Calculated properties

- AlMg3Sn4 in Pmmm: PET-MAD-S 1.6 (machine-learned potential) ΔEf 0.0 eV/atom
- AsCs2F6Na in Fm-3m: GGA-PBEsol D_calc 4.583 g/cm3, mean nearest-neighbour (NN) spacing 2.310 Å, cell length a 8.846 Å, ⟨dNN⟩ (Na site, 6-fold coordination) 2.354 Å